With r2SCAN+rVV10, we obtain for Na₂ZnSn₂S₆ (Fdd2) a high-frequency edge of the phonon DOS of 396 1/cm, a highest zone-centre LO frequency of 396 1/cm, an average phonon frequency ⟨ω⟩ of 191 1/cm, a first-moment Debye temperature of 367 K, a width of the widest forbidden frequency range between phonon bands of 46 1/cm and a ZPE of 35.6 meV atom⁻¹.
Calculations on NbVO₄ (Cmm2) with r2SCAN+U and HSE06 yield a wavenumber ν̃ of the most intense IR line of 495 1/cm, an integrated IR intensity (strongest peak) of 2099 km/mol, a sum of infrared (IR) band intensities of 9735 km/mol and a highest polar LO phonon frequency of 822 1/cm.
With r²SCAN, we obtain for DyNiSb (F-43m) an elastic stiffness constant C11 of 211 GPa, an elastic stiffness constant C12 of 45.9 GPa and an elastic stiffness constant C44 of 53.1 GPa.
Calculations on Hf₂TeS₆ (C2/m) with r2SCAN+rVV10 yield a mean phonon frequency ⟨ω⟩ for Hf atoms of 106 1/cm, a mean phonon frequency ⟨ω⟩ for Te atoms of 112 1/cm and a mean phonon frequency ⟨ω⟩ for S atoms of 243 1/cm.